ScHf2P2 in P4/mbm; r2SCAN meta-GGA; interband ε2 (0.5 eV): 33; interband ε2 (0.75 eV): 33; interband ε2 (1 eV): 34; interband ε2 (1.25 eV): 27; interband ε2 (1.5 eV): 25; interband ε2 (2 eV): 18
rhombohedral Ti₂GaN in R3̄m, #166; r2SCAN meta-GGA; formation energy: -1.27 eV per atom
monoclinic Ba₂BiUS₆ in C2/m, #12; r²SCAN+rVV10; quadrupole coupling size (Bi): 23.0 MHz; highest NQR line (Bi): 3.72 MHz
orthorhombic CaMn₂C₂ in Fddd, #70; r2SCAN meta-GGA; reflectance (450 nm): 37 %; reflectance (550 nm): 40 %; reflectance (633 nm): 43 %; reflectance (650 nm): 44 %
tetragonal Sr₂AgAu₃In₄ in P4̄m2, #115; r2SCAN meta-GGA; nearest neighbours (Au–In): 2.71 Å; nearest neighbours (Ag–In): 2.76 Å; nearest neighbours (Sr–Au): 3.55 Å
K4EuP2S8 in Ibam; r²SCAN+rVV10; elastic constant (C11): 55.3 GPa; elastic constant (C12): 9.1 GPa; elastic constant (C13): 18.5 GPa; elastic constant (C22): 44.1 GPa; elastic constant (C23): 14.6 GPa; elastic constant (C33): 52.0 GPa
Ti4Te5S in C2/m; r2SCAN meta-GGA; bulk modulus: 52 GPa
type-I clathrate Ge₁₉P₄Br₄; r2SCAN meta-GGA; bulk over shear modulus: 1.30; longitudinal sound speed: 5.38 km/s; transverse sound speed: 3.32 km/s; mean sound speed: 3.66 km/s; Debye temperature: 394 K; minimum lattice thermal conductivity: 0.87 W/(m K)
La7Ir2Te2 in Imm2; r2SCAN meta-GGA; states at the Fermi level per eV per atom of its element (La 5d): 0.73; states at the Fermi level per eV per atom of its element (La 4f): 0.069; states at the Fermi level per eV per atom of its element (Ir 5d): 0.21; states at the Fermi level per eV per atom of its element (Te 5s): 0.017; states at the Fermi level per eV per atom of its element (Te 5p): 0.073
triclinic C₁₉H₁₂F₅NO₂S in P1̄, #2; r²SCAN+rVV10; mean Bader basin volume (C): 9.9 Å³; mean Bader basin volume (H): 6.2 Å³; mean Bader basin volume (O): 18.0 Å³; mean Bader basin volume (N): 13.8 Å³; mean Bader basin volume (S): 5.7 Å³; mean Bader basin volume (F): 15.5 Å³
β-niobium oxide phosphate in P2₁/c, #14; HSE06 hybrid DFT; calculated band gap: 4.11 eV
hexagonal Mg₄RhPdSi₂ in P6̄m2, #187; r2SCAN meta-GGA; reflectance (450 nm): 49 %; reflectance (550 nm): 49 %; reflectance (633 nm): 53 %; reflectance (650 nm): 52 %